DFT results

[r²SCAN] scheelite-type BaWO4: wavenumber of the lowest-lying optical phonon at the Brillouin zone centre (negative if imaginary) = 62.21 cm^-1, mean high-frequency relative permittivity = 3.267, orientationally averaged refractive index in the long-wavelength limit = 1.808, birefringence (n_e − n_o) = -0.001 [observed: refractive index 1.84 (tetragonal, at 1064 nm)]
[GGA-PBEsol] Zn2SiO4 in #122, under 6 GPa (remark: without LO-TO splitting): highest phonon wavenumber at q = 0 (without LO–TO splitting) = 938 cm^-1
[PET-OMAD-S (machine-learned potential)] BaAu in #194: enthalpy of formation = -0.5 eV per atom
[PBEsol+DMFT] TiNiCo5 in #123, keeping the TiNiPt5 lattice: largest screened d-shell local moment in the paramagnetic phase = 1.522 μB, instantaneous d-shell moment (maximum over sites) = 1.844 μB, quasiparticle mass enhancement = 7.168
[HISS] Sr2NiAuP2 in #187: wavenumber of the lowest-lying optical phonon at the Brillouin zone centre (negative if imaginary) = 70.81 cm^-1
[AM05] K2CdSnS4 in #5: volume = 29 Å³ per atom
[DFT-LDA] Sr5In in #155 (remark: doubtful: the average over energy may be far from the value at the Fermi level itself, and can even change the other way): density of electronic states g(E) within roughly 0.2 eV on either side of the Fermi level = 1.287 states/eV per atom
[r²SCAN] Ta4W in #166: density = 17.19 g/cc, average distance from each atom to its closest neighbor = 2.789 Å, cell parameter a = 4.627 Å, c-axis lattice parameter = 14.18 Å, mean distance d_avg of the 14 nearest atoms from the Ta site = 3.023 Å
[MS-B86bl] Rb4SSe in #123: volume = 44 Å³ per atom
[r²SCAN] IrAl in #156, keeping the NiAl lattice: average distance from each atom to its closest neighbor = 2.434 Å, mean distance d_avg of the 12 nearest atoms from the Ir site = 2.623 Å
[DFT-LDA] SrBaSi in #131: enthalpy of formation = -0.3 eV per atom
[HSE] TaNiCu in #187: enthalpy of formation = 0.0 eV per atom
[HSE] KRuO3 in #123: computed energy band gap = 0.0 eV
[HSE12s] Pt3PdSi2 in #21: volume = 15 Å³ per atom
[r2SCAN+D3(BJ)] 3R-MoSe2 in #160: volume = 20 Å³ per atom
[PBEsol+D3(BJ)] SrCu2SiS4 in #121: computed energy band gap = 1.0 eV [observed: SrCu2SiS4 (trigonal): band gap 3.4 eV]
[PBEsol on HSE06 bands + spin-orbit coupling] SrAl2C2 in #164, +0.8% (0001) biaxial strain: spherically averaged electron mobility μ_n (300 K) = 184.0 cm2/V·s, mean electron mobility in the plane of strain at room temperature = 229.3 cm2/V·s, electron mobility μ_e normal to the strain plane at room temperature = 93.40 cm2/V·s, orientation-averaged mobility of holes at room temperature = 59.71 cm2/V·s, 300 K average hole mobility in the plane of the applied strain = 71.81 cm2/V·s, hole mobility μ_h normal to the plane of strain at room temperature = 35.51 cm2/V·s
[r2SCAN0] InAl3P3As in #25: computed energy band gap = 2.9 eV
[RPA@r2SCAN] RbNa2SbO4 in I-42m: enthalpy of formation = -1.8 eV per atom
[r2SCAN+D3(BJ)-ATM] ScGaZnO4 in #160: mean high-frequency relative permittivity = 4.040, orientationally averaged refractive index in the long-wavelength limit = 2.010, birefringence (n_e − n_o) = -0.030
[EAM (force field)] Zr4PdAu in #97, keeping the Zr4PdCu lattice: wavenumber of the lowest-lying optical phonon at the Brillouin zone centre (negative if imaginary) = 61.49 cm^-1
[HISS+SOC] Na2SnBr4 in #65: computed minimum direct band gap = 3.791 eV
[PET-MAD-S 1.6 (machine-learned potential)] Mo5Al in Cmmm: Voigt–Reuss–Hill shear modulus = 79.18 GPa, Hill-averaged Young's modulus = 208.5 GPa, VRH Poisson's ratio = 0.317, aggregate compressional wave velocity V_P = 5.703 km s⁻¹, isotropic aggregate V_S = 2.953 km s⁻¹, Debye characteristic temperature from elastic data = 395.2 K
[r²SCAN] Al3BN2Sb2 in #156: wavenumber of the lowest-lying optical phonon at the Brillouin zone centre (negative if imaginary) = 36.39 cm^-1